An O atom (bonded to 3 In and 1 Zn; 1.90 Å from the defect) at interstitial H (charge -1; as a hydroxyl; nearest metals Zn at 2.5 Å, In at 2.5 Å, In at 2.6 Å, Zn at 2.6 Å and In at 3.6 Å) in a-InGaZnO4 at a low density of 5.24 g/cm³ was studied in DFT (r2SCAN) (remark: such values missed their lab check; a learned potential made the glass; metals trap two of the electrons, and in HSE06 such forms are almost never as stable as charge +1; includes a lasting rearrangement of the glass), where its ¹⁷O quadrupole coupling constant (C_Q) equals 1.99 MHz and its ηQ equals 0.46. An O atom (bonded to 3 In at 2.05 to 2.16 Å) in amorphous In-Ga-Zn oxide (In:Ga:Zn = 10:1:1) (defect-free, quenched sample 4) was studied in DFT (r2SCAN) (remark: such values missed their lab check; a learned potential made the glass), where its ¹⁷O quadrupole coupling constant (C_Q) equals 4.66 MHz and its ηQ equals 0.58.